Computed values

When Ti<sub>2</sub>NbIn (Fm-3m, cubic) is calculated with PBEsol, the bulk modulus is 136 GPa.
When ScGa<sub>4</sub>AlN<sub>6</sub> (P3m1, trigonal) is calculated with PBEsol, the bulk modulus is 180 GPa.
When NiAgIn<sub>4</sub> (P4/mmm, tetragonal) is calculated with SevenNet-l3i5 (machine-learned potential), the bulk modulus is 56 GPa.
When Y2Ti2SiGe (Imma) is calculated with HSE06, the bulk modulus is 96 GPa.
We ran PBEsol on Eu<sub>2</sub>Fe<sub>4</sub>AsP<sub>3</sub> (Amm2, orthorhombic) and found that its bulk modulus is 107 GPa.
We ran HSE06 on Ba<sub>2</sub>RuInO<sub>6</sub> (Fm-3m, cubic) (remark: not the ground state) and found that its bulk modulus is 158 GPa.
We ran PBEsol on L12 Ni3Pd (Pm-3m) and found that its bulk modulus is 217 GPa.
When NiC<sub>2</sub>N<sub>2</sub>Se<sub>2</sub> (C2/m, monoclinic) is calculated with rVV10, the bulk modulus is 27 GPa.
When NaLi<sub>2</sub>LaSb<sub>2</sub> (P-3m1, trigonal) is calculated with PBEsol, the bulk modulus is 41 GPa.
When chalcopyrite CdSiP<sub>2</sub> is calculated with PBEsol, the bulk modulus is 83 GPa. Measurements on it find a bulk modulus of 97 GPa (chalcopyrite).
When AlBiSe (P2<sub>1</sub>/m, monoclinic) is calculated with LDA, the bulk modulus is 20 GPa.
When Rb3TaO8 (I-42m) is calculated with PET-OMAD-S (machine-learned potential), the bulk modulus is 33 GPa.
We ran MACE-MPA-0 (machine-learned potential) on Y<sub>2</sub>AgGe (Amm2, orthorhombic) and found that its bulk modulus is 62 GPa.
We ran PET-OMAD-S (machine-learned potential) on Rb<sub>4</sub>ZnSb<sub>2</sub> (R-3m, rhombohedral) and found that its bulk modulus is 12 GPa.
When TiZrNb<sub>2</sub>Si<sub>2</sub> (I4mm, tetragonal) is calculated with MACE-MPA-0 (machine-learned potential), the bulk modulus is 148 GPa.
We ran SevenNet-l3i5 (machine-learned potential) on Rb<sub>2</sub>CaPbO<sub>4</sub> (P2/m, monoclinic) and found that its bulk modulus is 65 GPa.